DFT results

F6LiSb (R-3, rhombohedral) by PBE (remark: without LO-TO splitting) → highest zone-center phonon frequency 602 cm⁻¹